Simulation summary

formula & symmetry & theory & result \\
\hline
monoclinic CsN2F & C2/m & r²SCAN+rVV10 & ΔE_f -1.41 eV per atom \\
tetragonal FePt12Ga3 & P4/mmm & r²SCAN & size of the spin moment per iron atom with spin-orbit interaction included 3.62 μ_B \\
SrCaP2 & P-62m & r²SCAN+rVV10 & m_h* (ab plane) 0.76 m₀; hole mass parallel to the c-axis 0.43 m₀ \\
tetragonal La8Si5Bi & I-4 & r²SCAN & computed band gap in the presence of spin-orbit coupling 0.00 eV \\